We ran HSE06@PBE on hexagonal Al2CO (space group P-6m2, No. 187) and found that its theoretical band gap is 2.83 eV. When monoclinic Ca3Ag2AuPSb2 (space group Pm, No. 6) is calculated with WC, the theoretical band gap is 0.00 eV. When a sheet of SnAsSe3 (space group R-3) (2 layers) is calculated with rev-vdW-DF2, the theoretical band gap is 0.45 eV. We ran GGA-PBEsol on orthorhombic Cd4ZnS3Se2 (space group Imm2, No. 44) and found that its theoretical band gap is 0.65 eV. When monoclinic WMoS2Te2 (space group Cm, No. 8) is calculated with rev-vdW-DF2, the theoretical band gap is 0.90 eV. We ran GGA-PBEsol on the (010) surface of monoclinic Sn2PbSi (space group P21/m, No. 11) (8.9 Å film) and found that its theoretical band gap is 0.00 eV. We ran HSE06@PBE on the (100) surface of InAl2PAs2 (space group Imm2) (6.1 Å film) and found that its theoretical band gap is 1.06 eV. We ran PBE0@PBE on the (100) surface of monoclinic CdSn2O3 (space group C2/m, No. 12) (4.6 Å film) and found that its theoretical band gap is 2.44 eV. When the (100) surface of tetragonal Ga2AlP3 (space group I-4m2, No. 119) (5.8 Å film) is calculated with GGA-PBEsol, the theoretical band gap is 0.34 eV. We ran GGA-PBE on the (010) surface of orthorhombic Ca2AgGa (space group Amm2, No. 38) (6.1 Å film) and found that its theoretical band gap is 0.00 eV. We ran GGA-PBE on wurtzite GaN (space group P63mc, No. 186) and found that its theoretical band gap is 1.71 eV. Experimentally, GaN (P63mc) has a band gap of 3.44 eV (direct). When a (001) film of ZnSnSb2 (about 14 Å thick) is calculated with GGA-PBEsol, the theoretical band gap is 0.00 eV.